BeZnS2, (010) film, ≈7-Å-thick layer, film plane {110} in the underlying cubic frame, outermost S exchanged for Te / DFT-PBEsol / electron affinity (EA) 3.3 eV
YTlGeBr6 [P312], (11-20) surface, 7.2 Å film / DFT-HSE06 / electron affinity (EA) 2.9 eV
trigonal KRhSe2(10-10) surface [P-3m1], thickness t = 9.9 Å / DFT-PBEsol / γ_surf 0.6 J/m²
rhombohedral Nb2W5 [R-3m] / DFT-PBEsol / electronic density of states near the Fermi level (within about 0.2 eV) 0.412 states/eV per atom / G_H 126.2 GPa / Young's modulus E in the Hill approximation 329.2 GPa / C11 444.8 GPa / C12 193.0 GPa / C13 205.5 GPa
TaMoS3Se [P3m1], neutral Mo vacancy (next to 3 S and 3 Se), 36-atom cell, from the pure elements / r2SCAN+rVV10 / ΔE_f 5.9 eV
monoclinic NaH2I [P2_1/m], Te_I, substituted fraction x = 1/8 / SCAN+rVV10 (remark: doubtful: it includes the strain energy of another functional's geometry) / ΔE_sub 2.7 eV
trigonal Cd2Zn2SeTe3 [P3m1], Bi_Te (site 2 of 3), substituted fraction x = 1/12 / DFT-PBEsol (remark: doubtful: the moment doesn't fit the electron count, so bands are partly filled on this k-mesh) / net magnetic moment of the simulation cell (spin only) 0.667 Bohr magnetons / highest spin moment of any atom 0.145 Bohr magnetons
tetragonal LuMnRuSi2 [I-4m2] / DFT-PBEsol / electronic density of states near the Fermi level (within about 0.4 eV) 0.522 states/eV per atom / spin polarization near the Fermi level -22.56 % / G_H 79.28 GPa / Young's modulus E in the Hill approximation 204.2 GPa / C11 240.4 GPa / C12 120.8 GPa
Rh3Ni5 [Cmmm] / DFT-r2SCAN / electronic density of states near the Fermi level (within about 0.4 eV) 1.137 states/eV per atom / spin polarization near the Fermi level -50.96 % / highest spin moment of any atom 0.939 Bohr magnetons
orthorhombic NbW2Mo4(110) surface [Fmmm], thickness t = 6.4 Å / DFT-r2SCAN / γ_surf 3.4 J/m²
Ga4Se3STe2 [Cm] / DFT-PBEsol / atomic volume 27 Å³ per atom
orthorhombic Pd4Ag2Hg [Immm] / DFT-r2SCAN / K_0 141 GPa
trigonal Ba3FeNb2O9 [P-3m1] / HISS / highest spin moment of any atom 3.626 Bohr magnetons
orthorhombic cobalt phosphoselenide [Pbca] / DFT-HSE06 / E_form -0.5 eV/atom
monoclinic PdNb2S2Se4 [C2/m], sheet, layer count 2 / r2SCAN-L / electronic density of states near the Fermi level (within about 0.2 eV) 0.163 states/eV per atom
cubic Rb2NaCuF6 [Fm-3m] / DD-r2SCANH (remark: doubtful) / theoretical maximum bandgap in the neighbourhood of the Fermi energy 6.866 eV